CH2CHCCH(a) → CHCHCCH(a) + H(a) on the Mo(110) facet by r2SCAN+rVV10//rev-vdW-DF2 (remark: the same calculation in rev-vdW-DF2 missed its lab check) => activation barrier from the adsorbed reactant 0.54 eV, energy of the transition state relative to the gas-phase reactant -4.82 eV
SiH3Cl* decomposition to SiH2Cl* + H* over Ni/Si-terminated NiSi(111) with 2.6 atoms/nm² of predeposited silicon, 1.16 nm² of surface per periodic cell by r2SCAN+rVV10//rev-vdW-DF2 (remark: the same calculation in rev-vdW-DF2 missed its lab check on clean surfaces' barriers) => activation barrier from the adsorbed reactant 0.29 eV, reverse activation barrier from the separately adsorbed products 1.16 eV, energy of the transition state relative to the gas-phase reactant -0.05 eV
the reaction Mo((CH3)3CN)(N(CH3)2)* → Mo(N(CH3)2)* + (CH3)3CN* on Si-terminated hexagonal MoSi2(10-11) by optB88-vdW//rev-vdW-DF2 (remark: the same calculation in rev-vdW-DF2 missed its lab check; the saddle has no imaginary mode on a rigid slab) => activation barrier from the adsorbed reactant 0.20 eV
NH2N(a) → NHN(a) + H(a) on the Ru(0001) facet by RPBE//rev-vdW-DF2 => activation barrier from the adsorbed reactant 1.06 eV
TiF2(ads) → TiF(ads) + F(ads) on Si-terminated C54-phase TiSi2(111) by optB88-vdW//rev-vdW-DF2 (remark: the same calculation in rev-vdW-DF2 missed its lab check) => activation barrier from the adsorbed reactant 0.35 eV
decomposition step of surface-bound cyclic CCH2CH2CH(O)CHCH2CH2CH to cyclic CCH(O)CH2CH2CCHCH2CH2 plus adsorbed H on Rh(211) by optB88-vdW//rev-vdW-DF2 (remark: the same calculation in rev-vdW-DF2 missed its lab check) => activation barrier from the adsorbed reactant 0.32 eV
CH3CH2NHCH3(a) → CH3CHNHCH3(a) + H(a) on the Ir(111) facet by rev-vdW-DF2 (remark: this method missed its lab check) => activation barrier from the adsorbed reactant 0.70 eV, energy of the transition state relative to the gas-phase reactant -0.87 eV
the reaction CH2NH2* → CH2* + NH2* on Hf/N-terminated HfN(100) by r2SCAN+rVV10//rev-vdW-DF2 (remark: the same calculation in rev-vdW-DF2 missed its lab check; the program warned about an electronic state) => activation barrier from the adsorbed reactant 1.01 eV
CoF2(a) → CoF(a) + F(a) on the Co(0001) facet by RPBE//rev-vdW-DF2 => activation barrier from the adsorbed reactant 0.27 eV
the reaction Al(C2H5)Cl2* → AlCl2* + C2H5* on Al/Ir-terminated IrAl(110) by RPBE//rev-vdW-DF2 (remark: an earlier saddle may be higher) => activation barrier from the adsorbed reactant 0.23 eV, energy of the transition state relative to the gas-phase reactant -0.68 eV